DFT results

- cinnabar HgTe: DFT-PBEsol (remark: doubtful) mean electronic dielectric constant ε∞ 14.71, long-wavelength refractive index n∞ averaged over polarisation directions 3.835 [experimental value: HgTe (F-43m): refractive index = 3.7; HgTe (phase not stated): electronic permittivity = 14 (1.4e+18 carriers per cm³, 296 K, n-type, background value at plasma edge, in 22.4 kG field, infrared magnetoplasma reflection)]
- YInN2 (P4/nmm), (001)-plane biaxial strain: +0.75%: DFT-PBE lowest zone-center optical phonon frequency (negative if imaginary) 79.20 cm^-1
- AlBNAs (P-6m2): PET-MAD-S 1.6+D3(BJ) (machine-learned potential) (remark: without LO-TO splitting) top zone-centre optical mode 950 cm^-1
- ordered Ga0.125Al0.875P (Pm), +2% [010] uniaxial strain, lateral dimensions fixed: DFT-PBEsol conduction-band effective mass 0.32 m_0
- NiCu2Al2 (R3m): SevenNet-l3i5 (machine-learned potential) compression modulus 151 GPa
- GeSnO4 (P312): DFT-PBEsol conduction-band effective mass 0.45 m_0
- MnFePtNi9 (P3m1), (0001)-plane biaxial strain: -2.4%: DFT-PBEsol V/N 10.7 Å³ per atom
- BiSbTe3, sheet, uniaxially strained in-plane by +1.5%, normal to a shortest lattice vector, remaining dimensions unchanged: DFT-PBEsol CBM depth below vacuum 4.51 eV
- B11 TiAg: DFT-PBE (remark: doubtful) Fermi velocity averaged over the Fermi surface 3.529 10⁵ m/s
- fcc PtH: PET-OMat-S (machine-learned potential) V/N 9.3 Å³ per atom
- Ga3AlP2As2 (Cm), +1.5% [001] uniaxial strain, lateral dimensions fixed: HSEsol calculated Eg (direct) 1.659 eV
- MoGaAs (I4mm), (110)-plane biaxial strain: -1.6%: DFT (LDA) calculated bandgap energy 0.00 eV